Simulation summary

KAs (010) on Si (111), lattice match 3 by r2SCAN+rVV10 with HSE06 band edges → valence band offset (KAs relative to Si) 0.158 eV, conduction band offset (KAs relative to Si) 0.389 eV